Simulation summary

tetragonal LuSb2O4Cl (space group P4/mmm); MACE-MPA-0 (machine-learned potential) (remark: without LO-TO splitting); maximum zone-center phonon frequency (no LO-TO splitting): 555 cm-1
tetragonal Ba2Sr2InGa3Al4 (space group I4mm); r2SCAN (remark: without LO-TO splitting); maximum zone-center phonon frequency (no LO-TO splitting): 266 cm-1
rhombohedral SrIrCuZn (space group R3m); PBEsol (remark: without LO-TO splitting); maximum zone-center phonon frequency (no LO-TO splitting): 245 cm-1
Ta2PtCu3 (space group R-3m); EAM (force field) (remark: without LO-TO splitting); maximum zone-center phonon frequency (no LO-TO splitting): 348 cm-1